Cs2SnBr6 (Fm-3m) (on the lattice of Cs2SnI6) was studied in LDA, where its G$_{VRH}$ equals 2.47 GPa, its E$_{Hill}$ equals 5.41 GPa, its elastic stiffness constant C$_{11}$ equals 6.11 GPa, its elastic stiffness constant C$_{12}$ equals 0.28 GPa and its elastic stiffness constant C$_{44}$ equals 2.21 GPa.

SrGaGeH (P3m1) (+1% isotropic strain within the (10$\bar{1}$0) plane) was studied in PBE (remark: without LO-TO splitting), where its ω$_{max}$(Γ) equals 1081 cm^-1.

Within PBE+SOC, t-ZrO$_{2}$ is found to have a calculated band-gap energy of 4.0 eV. When ZrO2 (P42/nmc) is measured, the band gap is 5.8 eV (tetragonal).

Within PBE, ordered CoGe$_{0.5}$Si$_{0.5}$ (P2$_{1}$) (ε_[010] = +0.5%, uniaxial) is found to have a calculated band-gap energy of 0.0 eV.

ordered W$_{0.125}$Mo$_{0.875}$ (P2/m) was studied in MACE-MPA-0 (machine-learned potential), where its lowest zone-center optical phonon frequency (negative if imaginary) equals 103.4 cm^-1.

Ti$_{2}$NbN$_{3}$ (P$\bar{3}$m1) was studied in PBEsol (remark: doubtful: it includes the strain energy of another functional's geometry), where its formation energy per atom equals -1.7 eV/atom.

ordered Sn$_{0.75}$Si$_{0.25}$O$_{2}$ (Pmm2) was studied in SCAN, where its calculated band-gap energy equals 1.9 eV.

Within PBEsol, GaAlNAs (P3m1) (ε_[11$\bar{2}$0] = +2.4%, uniaxial) is found to have a mean transverse strain ε$_{trans}$ of -0.674 %.

Li$_{4}$SrSe$_{2}$Br$_{2}$ (P4/mmm) (ε_[110] = +0.75%, uniaxial) was studied in PBE, where its mean transverse strain ε$_{trans}$ equals -0.180 %.

Ta$_{2}$NbN$_{3}$ (P$\bar{6}$m2) was studied in PET-OMAD-S (machine-learned potential), where its energy relative to the Imm2 ordering with 50% unlike pairs equals 1.177 meV/atom.

Within WC, HfZrO4 (P-4m2) (remark: doubtful: it includes the strain energy of another functional's geometry) is found to have a formation energy per atom of -3.5 eV/atom.

Si$_{2}$GeO$_{6}$ (C222) was studied in WC (remark: doubtful), where its hole effective mass (harmonic mean over directions) equals 2.748 m₀.

Within PBE, B2 RuAl (Pm-3m) (-1.2% biaxial strain in the (001) plane) is found to have a mean density of states in a window of roughly ±0.2 eV centred on E$_{F}$ of 0.780 states/eV per atom, an average v$_{F}$ of 5.602 10⁵ m/s, an E$_{strain}$ of 4.003 meV/atom and an average of the two in-plane principal stresses (tension taken as positive) of -4.059 GPa.

Pb$_{2}$LaNbO$_{6}$ (C2/m) (-0.5% isotropic strain within the (010) plane) was studied in MACE-MPA-0 (machine-learned potential), where its E$_{strain}$ equals 0.415 meV/atom and its average of the two in-plane principal stresses (tension taken as positive) equals -0.842 GPa.

fluorite-type FeSi$_{2}$ was studied in PET-OMat-S (machine-learned potential), where its bulk elastic modulus equals 123 GPa. Experiment gives FeSi2 (Cmce) a bulk modulus of 243.5 GPa.

Within optB88-vdW, Mo3ReS8 (Pmm2) (+1% uniaxial strain along [100]) is found to have a mean density of states in a window of roughly ±0.4 eV centred on E$_{F}$ of 0.249 states/eV per atom.

WC-type MoN (+2.4% biaxial strain in (0001), no Poisson relaxation) was studied in rSCAN, where its mean density of states in a window of roughly ±0.2 eV centred on E$_{F}$ equals 0.569 states/eV per atom, its average v$_{F}$ equals 6.030 10⁵ m/s, its E$_{strain}$ equals 27.37 meV/atom and its average of the two in-plane principal stresses (tension taken as positive) equals 17.53 GPa.

YAlO3 (R-3) (at 4.5 GPa) was studied in PBEsol, where its lattice constant a equals 5.170 Å, its lattice constant c equals 14.16 Å, its ρ equals 4.982 g cm⁻³ and its ⟨d$_{NN}$⟩ equals 1.951 Å. When YAlO3 (orthorhombic, Pnma) is measured, the density is 5.35 g/cm³ (single crystal, undoped).

Within HSE06, WTiO4 (Pnc2) is found to have a calculated band-gap energy of 0.0 eV.

GaN (cell parameters taken from AlN) was studied in r2SCAN, where its calculated lowest direct bandgap equals 2.979 eV. Measurements on unstrained GaN (P63mc) find a band gap of 3.39 eV (bulk).

SiO$_{2}$ (P3$_{1}$21) (+3.6% biaxial strain in (0001), no Poisson relaxation) was studied in rigid-ion Morse (force field), where its E$_{strain}$ equals 8.922 meV/atom and its average of the two in-plane principal stresses (tension taken as positive) equals 2.897 GPa.

Within PBEsol, RbCsMg2F6 (P4/mmm) is found to have a mean atomic volume of 14 Å3/atom.

Within vdW-DF-cx, InBaH$_{3}$ (Pm$\bar{3}$m) is found to have a mean atomic volume of 16 Å3/atom.

ordered Hg$_{0.5}$Zn$_{0.5}$S (P3m1) was studied in PET-OMat-S (machine-learned potential), where its lowest zone-center optical phonon frequency (negative if imaginary) equals 44.19 cm^-1.